{"compound": "rhombohedral La₆IrO₁₂(0001) surface", "space_group": "R3̄", "method": "r2SCAN meta-GGA", "ionisation energy [eV]": 5.05}
{"compound": "tetragonal MgNiO₂", "space_group": "P4/mmm", "system": "temperature: 300, mass of: Ni, mass: 24.3", "method": "Boltzmann equation in r2SCAN+U, with Ni's mass set to 24.3", "remark": "without scattering by spins", "directionally averaged κL at 300 K from the r2SCAN+U phonon BTE with one element's mass altered [W m-1 K-1]": 71.74, "maximum directional κ_lat at T = 300 K from the phonon BTE with r²SCAN+U force constants and an artificial mass for one element [W m-1 K-1]": 73.64, "minimum over directions of the lattice thermal conductivity κl at 300 K from r2SCAN+U Boltzmann transport with mass substitution on one element [W m-1 K-1]": 67.94, "max/min anisotropy of κ_lat at 300 K from the r2SCAN+U phonon BTE with mass substitution on one element": 1.08, "r2SCAN+U BTE mean phonon thermal conductivity κph at 300 K with no isotope disorder and the mass of one element substituted [W m-1 K-1]": 80.91, "a-axis lattice thermal conductivity at 300 K (BTE, r2SCAN+U, atomic mass of one element modified) [W m-1 K-1]": 73.64}
{"compound": "cubic BaTaO₃", "space_group": "Pm3̄m", "method": "G0W0@r2SCAN", "band narrowing at EF from r2SCAN to G0W0 [%]": 8, "r2SCAN+G0W0 occupied QP bandwidth [eV]": 1.12, "quasiparticle renormalization factor Z at EF from G₀W₀ on top of r²SCAN": 0.65}
{"compound": "tetragonal CaSn₄Te₅", "space_group": "I4/m", "system": "temperature: 600, bands: hse06, carriers: electrons, doping: 19", "method": "strained cells' levels (r2SCAN, without spin-orbit coupling)", "deformation potential constant E1 for electrons [eV]": 2.5}
{"compound": "cubic Yb₂FeH₆", "space_group": "Fm3̄m", "method": "r2SCAN meta-GGA", "total magnetic moment per atom [μ_B/atom]": 0.00}
{"compound": "Sb4Se3S3", "space_group": "P21/m", "method": "HSE06, with r2SCAN's spin-orbit correction", "calculated energy gap of the photodiode's absorbing layer [eV]": 1.48}
{"compound": "tetragonal VFeCo₄Ga₂", "space_group": "I4₁/amd", "method": "r2SCAN meta-GGA", "ρ_calc [g/cm3]": 8.66, "signed distance to the hull of all other phases (positive above) [meV/atom]": 11, "cohesive energy [eV per atom]": 4.50, "DOS(EF) [per eV per atom]": 0.30}
{"compound": "rhombohedral LuInN₂", "space_group": "R3̄m", "method": "r2SCAN+rVV10", "ρ_calc [g/cm3]": 10.20, "signed distance to the hull of all other phases (positive above) [meV/atom]": 77, "cohesive energy [eV per atom]": 5.25}